First-principles data

Calculations on FeCoSi$_4$ in R$\bar{3}$m (+1.2% uniaxial strain along [1-100]) with PBEsol yield a mean transverse strain of -0.449 %. With PET-MAD-S 1.6+D3(BJ) (machine-learned potential), we obtain for ordered Sn$_{0.5}$Ge$_{0.5}$O$_2$ in Cmmm (+1.6% uniaxial strain along [100]) an energy relative to the unstrained cell of 3.100 meV/atom and a uniaxial stress, positive in tension of 5.768 GPa. With r2SCAN, we obtain for Y4MgZnS8 in F-43m (+1.5% uniaxial strain along [111], other dimensions held) a mean distance to the nearest neighbour of 2.537 Å, a shortest distance from Mg to its first shell of neighbours of 2.488 Å and a longest distance from Mg to its first shell of neighbours of 2.502 Å. Calculations on Pt$_3$Bi$_2$ in P$\bar{3}$m1 with PBEsol yield a density of states within about 0.2 eV of the Fermi level of 0.563 states/eV per atom.